Calculated properties

Crystal & Space group & Case & Method & Remark & Result & expt. \\
\hline
CaCoCrVSe6 & P1 & - & DFT (r2SCAN) & - & ρ 5.30 g/cm³; energy above the lowest-energy combination of other phases 74 meV per atom; cohesion energy 3.97 eV/atom; electronic DOS g(E$_{F}$) 0.11 per eV per atom & - \\
MoSi2O7 & P63/mmc & - & r²SCAN+rVV10 & - & formation enthalpy -2.42 eV/atom & - \\
orthorhombic FeK$_{4}$Te$_{3}$ & Pnma & - & DFT (r2SCAN) & - & net magnetization 0.00 μ_B/atom & - \\
Ir2Si3 & Pca21 & - & DFT (r2SCAN) & - & formation enthalpy -0.50 eV/atom & - \\
Mg11V5O16 & R-3m & - & r²SCAN+U & - & largest atom-resolved magnetic moment 2.20 μ_B; magnetisation μ$_{0M}$ 0.00 T; ferromagnetic stabilization energy relative to the lowest competing magnetic order -257 meV per magnetic atom & - \\
SnSi6 & P-1 & - & DFT (r2SCAN) & - & ρ 3.11 g/cm³; energy above the lowest-energy combination of other phases 59 meV per atom; cohesion energy 4.41 eV/atom & - \\
monoclinic CuRu & P2/m & - & DFT (r2SCAN) & - & formation enthalpy 0.03 eV/atom & - \\
tetragonal AlHg$_{6}$AgTe$_{8}$ & P$\bar{4}$2m & - & r²SCAN+rVV10 & - & B$_{0}$ 44 GPa & - \\
tetragonal Ir$_{2}$MnO$_{5}$ & P4$_{2}$/mnm & - & r²SCAN+U & - & volume 11.4 Å3/atom & - \\
monoclinic TiMg$_{3}$ScSb$_{4}$ & C2 & - & r²SCAN+rVV10 & - & ρ 4.56 g/cm³; energy above the lowest-energy combination of other phases 56 meV per atom; cohesion energy 3.46 eV/atom; electronic DOS g(E$_{F}$) 0.15 per eV per atom & - \\
La2NiO4 & Cmce & - & hybrid DFT (HSE06) & - & average altermagnetic splitting ⟨ΔE⟩ from HSE06 0.014 eV & - \\
trigonal Hf$_{2}$SiO$_{6}$ & P312 & - & DFT (r2SCAN) & - & volume 10.8 Å3/atom & - \\
AlBO3 & Cc & - & DFT (r2SCAN) & - & rigidity modulus 158 GPa; E-modulus 388 GPa & - \\
trigonal Ni$_{3}$Co$_{3}$C & P$\bar{3}$m1 & (0001)-oriented surface & DFT (PBEsol) & - & surface energy σ 0.31 J m-2 & - \\
face-centered cubic platinum & - & - & DFT (r2SCAN) & - & ρ 21.18 g/cm³; energy above the lowest-energy combination of other phases 2 meV per atom; cohesion energy 5.68 eV/atom & density 21.4 g/cm³ (fcc, 293 K), cohesive energy 5.84 eV per atom (0 K) \\
NaScV2O6 & Pmc21 & - & DFT (r2SCAN) & the magnetic order is undecided & largest atom-resolved magnetic moment 0.82 μ_B; magnetisation μ$_{0M}$ 0.23 T; absolute DOS spin polarization at E$_{F}$ 100 %; ferromagnetic stabilization energy relative to the lowest competing magnetic order 1 meV per magnetic atom & - \\